Simulation summary

Si2N2O on Si(001), Si dangling bond (backed by three Si, a centre of the Pb family) with added Cl near the interface, 0.9 Å into the Si from interface 1 by r2SCAN (remark: one site in one model; the site was built around H, so may be tight; a lower structure may be missing; not checked against measurements) → Cl binding energy at fixed charge state q = 0 (free-atom reference, positive = bound) 2.78 eV, energy gained on binding a free chlorine atom when the Fermi level lies at the valence band maximum of silicon 2.78 eV, binding energy relative to an isolated Cl atom with the Fermi level at Si midgap (positive = bound) 2.78 eV, BE relative to gas-phase atomic Cl (E_C − E_F = 0 in Si, positive = favorable binding) 2.78 eV
N vacancy plus Cl close to the interface between Si3N4 and a polar face of Al0.25Ga0.75N, 1.2 Å into the amorphous Si3N4 from interface 1, the metal face, (0001), of Al0.25Ga0.75N against Si3N4 by HSE06 (remark: one site in one model; not checked against measurements) → Cl binding energy at fixed charge state q = +2 (free-atom reference, positive = bound) 3.98 eV, Cl binding energy at fixed charge state q = +1 (free-atom reference, positive = bound) 1.22 eV, Cl BE w.r.t. isolated atom (Fermi level at Al0.25Ga0.75N VB maximum, positive = bound) 2.63 eV, Cl binding energy relative to the gas-phase atom (positive when bound, E_F midway between the VBM and CBM of Al0.25Ga0.75N) 2.83 eV
indium dangling bond with two As neighbours and one O neighbour plus an added Cl atom, near an Al2O3/InAs(001) (In-terminated) interface, 0.5 Å into the InAs from interface 2, the lower cation-terminated (001) face of InAs against Al2O3 by HSE06 (remark: one site in one model; a nearby site is lower; a lower state of another sort isn't counted; the site was built around H, so may be tight; a lower structure may be missing; includes a wider rearrangement of the stack; not checked against measurements) → Cl BE w.r.t. isolated atom (Fermi level at InAs VB maximum, positive = bound) 1.61 eV, Cl binding energy relative to the gas-phase atom (positive when bound, E_F midway between the VBM and CBM of InAs) 1.74 eV, Cl binding energy relative to the gas-phase atom (positive when bound, electron chemical potential at the InAs CBM) 1.86 eV
near-interface Ge2O≡Ge• center with added Cl in GeO2/Ge(001), 0.8 Å into the Ge from interface 1 by HISS (remark: one site in one model; the site was built around H, so may be tight; a lower structure may be missing; not checked against measurements) → Cl binding energy at fixed charge state q = 0 (free-atom reference, positive = bound) 2.72 eV, energy gained on binding a free chlorine atom when the Fermi level lies at the valence band maximum of germanium 2.65 eV, binding energy relative to an isolated Cl atom with the Fermi level at Ge midgap (positive = bound) 2.72 eV, BE relative to gas-phase atomic Cl (E_C − E_F = 0 in Ge, positive = favorable binding) 2.31 eV
SiO2 on Si0.75Ge0.25(110) strained to Si, Si dangling bond (backed by three Si, a centre of the Pb family) with added Cl near the interface, 0.8 Å into the Si0.75Ge0.25 from interface 2 by HSE06 (remark: one site in one model; the site was built around H, so may be tight; a lower structure may be missing; not checked against measurements) → Cl binding energy at fixed charge state q = 0 (free-atom reference, positive = bound) 2.90 eV, Cl BE w.r.t. isolated atom (Fermi level at Si0.75Ge0.25 VB maximum, positive = bound) 2.90 eV, Cl binding energy relative to the gas-phase atom (positive when bound, E_F midway between the VBM and CBM of Si0.75Ge0.25) 2.90 eV, Cl binding energy relative to the gas-phase atom (positive when bound, electron chemical potential at the Si0.75Ge0.25 CBM) 2.86 eV
dangling bond on a Ga atom bonded to three N, with Cl added, near the interface of SiO2 on the polar orientations of GaN, 0.6 Å into the GaN from interface 1, the Ga face, (0001), of GaN against SiO2 by HISS (remark: one site in one model; the site was built around H, so may be tight; a lower structure may be missing; the passivant also bonds to other atoms; not checked against measurements) → Cl binding energy at fixed charge state q = +1 (free-atom reference, positive = bound) 0.86 eV, Cl BE w.r.t. isolated atom (Fermi level at GaN VB maximum, positive = bound) 0.98 eV
an O vacancy with added Cl near the interface of amorphous HfO2 on amorphous SiO2, 5.5 Å into the amorphous HfO2 from interface 1 by HSE06 (remark: one site in one model; a lower structure may be missing; not checked against measurements) → Cl binding energy at fixed charge state q = +2 (free-atom reference, positive = bound) 0.81 eV, energy gain on capture of a free Cl atom (positive if bound), Fermi level at the centre of the a-HfO2 gap 3.10 eV